Computed values

DFT-r2SCAN predicts that a substitutional Sn impurity at the Hf site adjacent to a substitutional Zr impurity at the Hf site in monoclinic hafnium oxide (charge -2, atom: O with 1 Zr at 1.98 Å, 1 Hf at 2.08 Å and 1 Sn at 2.17 Å, 2.0 Å from the defect) has a ground-state partial charge on oxygen from Bader analysis of -1.29 e and a Bader charge difference Δq of O (defective minus pristine crystal) of 0.00 e.

r2SCAN on r2SCAN+rVV10 geometries gives a surface O atom (bonded to H and In, and to Si of the adsorbate; 0.8 Å above the adsorbate-free surface's top heavy atom) beside the adsorbed product of the step O-H* + Si2Cl6 → O-Si(SiCl3)Cl2* + HCl (SiCl3 = trichlorosilyl) on OH-terminated bixbyite In2O3(111) with a bridging OH density of 3.4 nm⁻² (coverage 0.56 per nm²) (remark: the product may have lower forms) a Bader effective charge of oxygen in the ground state of -1.39 e and an O Bader charge (core-hole state, incl. hole charge) of -1.06 e.

DFT-r2SCAN gives a substitutional Ge impurity at the Y site adjacent to a substitutional Hf impurity at the Y site in cubic yttrium oxide (charge 0, on the Y site with 6 O at 2.28 Å and the Y site with 6 O at 2.25 to 2.33 Å) an average partial charge from Bader analysis of 2 oxygen atoms 1.6 Å away from the defect center of -1.38 e, an atoms-in-molecules (AIM) charge of one oxygen atom 2.6 Å from the defect's center of -1.43 e, an atoms-in-molecules (AIM) charge of one yttrium atom 2.9 Å from the defect's center of 2.21 e, an atoms-in-molecules (AIM) charge of one oxygen atom 3.0 Å from the defect's center of -1.45 e, an atoms-in-molecules (AIM) charge of one oxygen atom 3.1 Å from the defect's center of -1.44 e and an atoms-in-molecules (AIM) charge of one oxygen atom 3.3 Å from the defect's center of -1.42 e.

DFT-r2SCAN predicts that an added oxygen atom in amorphous Ni50Ta50 (in one cell, at the highest saddle of the easiest endless path, with nearby atoms Ni 1.94, Ta 1.98, Ta 2.00 Å away) (remark: a learned potential made the glass) has a q_Bader(O) of -1.23 e, an approximate partial atomic volume of oxygen of 7.2 Å^3 and a maximum host-atom displacement d_max (found for tantalum) of 0.43 angstrom.

DFT-r2SCAN gives a substitutional Hf impurity at the Zr site adjacent to a substitutional Nb impurity at the Zr site in m-zirconia (charge +1, atom: O with 1 Hf at 2.15 Å, 2 Zr at 2.18 to 2.27 Å and 1 Nb at 2.28 Å, 2.2 Å from the defect) a ground-state partial charge on oxygen from Bader analysis of -1.34 e and a Bader charge difference Δq of O (defective minus pristine crystal) of 0.02 e.

r2SCAN on r2SCAN+rVV10 geometries predicts that an O atom (bonded to C, and to Si of the surface; O-C 1.34 Å, O-surface Si 1.65 Å) of intact adsorbed dicobalt hexacarbonyl tert-butylacetylene on bare (0001) β-Si3N4 (coverage 0.67 per nm²) (remark: the surface is metastable, as it has a lower form; partly dissociated, with a bond stretched by over 18%; at best metastable, as a reacted form is lower; a bond of the surface opens) has a Bader effective charge of oxygen in the ground state of -1.39 e, an O Bader charge (core-hole state, incl. hole charge) of -0.81 e and a core-hole-induced increase in the adsorbate's Bader electron count (overestimates CT) of 0.33.

r2SCAN on r2SCAN+rVV10 geometries predicts that a surface O atom (bonded to Al, and to Si of the adsorbate; level with the adsorbate-free surface's top heavy atom) beside the adsorbed product of the step O-H* + Si2Cl6 → O-Si(SiCl3)Cl2* + HCl (SiCl3 = trichlorosilyl) on AlN (10-10) face with all top aluminum sites singly occupied by OH and all top nitrogen sites singly occupied by hydrogen (coverage 1.08 per nm²) (remark: the surface is metastable, as it has a lower form; the product may have lower forms) has a Bader effective charge of oxygen in the ground state of -1.62 e and an O Bader charge (core-hole state, incl. hole charge) of -0.92 e.

r2SCAN on r2SCAN+rVV10 geometries predicts that a surface O atom (bonded to H and Zn; accepting an H bond from N, accepting an H bond from O; 0.6 Å above the adsorbate-free surface's top heavy atom; one of 2 alike) beside intact adsorbed NH3 on hydroxyl-covered wurtzite-type ZnO(0001) bearing 5.6 bridge-bonded OH groups per square nanometer (coverage 0.92 per nm²) (remark: the slab has an unscreened polarization field; a bond of the surface opens) has a Bader effective charge of oxygen in the ground state of -1.30 e and an O Bader charge (core-hole state, incl. hole charge) of -0.78 e.

r2SCAN on r2SCAN+rVV10 geometries gives a surface O atom (bonded to 3 Cu, and to Zn of the adsorbate; 0.3 Å below the adsorbate-free surface's top heavy atom) beside reacted ZnEt2 (split into C2H5Zn (on Cu and O) and C2H5O (with O from the slab, with no bond to the surface)) on clean Cu2O(111) slab (coverage 0.81 per nm²) (remark: another termination may be more stable; the surface is metastable, as it has a lower form; includes a rearrangement of the slab; other products may be lower) a Bader effective charge of oxygen in the ground state of -1.14 e and an O Bader charge (core-hole state, incl. hole charge) of -0.77 e.

DFT-r2SCAN predicts that Cl on O's site next to Mg on Ga's site in beta-Ga2O3 (C2/m) (charge 0, on the Ga site with 6 O at 1.94 to 2.07 Å and the O site with 3 Ga at 1.84 to 1.94 Å) has an atoms-in-molecules (AIM) charge of one oxygen atom 2.2 Å from the defect's center of -1.35 e, an atoms-in-molecules (AIM) charge of one oxygen atom 2.3 Å from the defect's center of -1.34 e, an average partial charge from Bader analysis of 2 oxygen atoms 2.4 Å away from the defect center of -1.35 e, an atoms-in-molecules (AIM) charge of one gallium atom 2.6 Å from the defect's center of 1.96 e, an atoms-in-molecules (AIM) charge of one gallium atom 3.0 Å from the defect's center of 1.86 e and an atoms-in-molecules (AIM) charge of one oxygen atom 3.1 Å from the defect's center of -1.28 e.

r2SCAN on r2SCAN+rVV10 geometries predicts that a surface O atom (bonded to H, and to C of the adsorbate; donating an H bond to F; 2.4 Å above the adsorbate-free surface's top heavy atom) beside reacted CF2 (split into CHFO (with OH from the slab, with no bond to the surface) and F (on Mg)) on OH-terminated MgO(111) with a bridging OH density of 13.1 nm⁻² (coverage 1.09 per nm²) (remark: other products may be lower) has a Bader effective charge of oxygen in the ground state of -1.29 e.

DFT-r2SCAN predicts that a vacancy on the Zr sublattice adjacent to interstitial H in zircon-type ZrSiO4 (charge -1) has an atoms-in-molecules (AIM) charge of one oxygen atom 3.6 Å from the defect's center of -1.49 e, an atoms-in-molecules (AIM) charge of one silicon atom 3.6 Å from the defect's center of 3.17 e, an atoms-in-molecules (AIM) charge of one oxygen atom 3.7 Å from the defect's center of -1.49 e and an atoms-in-molecules (AIM) charge of one zirconium atom 3.8 Å from the defect's center of 2.73 e.